Calculated properties

r²SCAN+SOC predicts that CsBiN (C2/m, no. 12) (under biaxial strain of -1% in the (010) plane) has a computed band gap of 0.00 eV. PBEsol predicts that BaSrZn₂SiSn (P3m1, no. 156) has a computed band gap of 0.00 eV. r²SCAN+rVV10+SOC predicts that Hf3Si4C7 (R3m) has a computed band gap of 1.06 eV. Measurements on unstrained MgSe (zinc blende, F-43m) find a band gap of 4.05 eV (300 K). DD-PBE0 predicts that B4 MgSe (-0.75% uniaxial deformation along [112̄0]) has a computed band gap of 4.10 eV. DD-r²SCANH gives ZnHfN2 (P3m1) a computed band gap of 3.50 eV. HSE06 gives Hf₂Si (I4/mcm, no. 140) (+2.4% biaxial strain in (001), no Poisson relaxation) a computed band gap of 0.00 eV. HSE06+D3(BJ) gives CN₂OS₂ (P2₁2₁2₁, no. 19) (under 1 GPa pressure) a computed band gap of 3.29 eV. HSE06 predicts that InAl₂PAs₂ (Imm2, no. 44) (under 1 GPa pressure) has a computed band gap of 2.19 eV.